| Formula | Symmetry | Case | Theory | Result |
|---|---|---|---|---|
| Tl₂FeGeTe₄ | I-42m, tetragonal | - | DFT (PBE) | theoretical E_gap 0.00 eV |
| Ga3Te2S | - | sheet | DFT (PBE) | valence band maximum below the vacuum level 5.50 eV |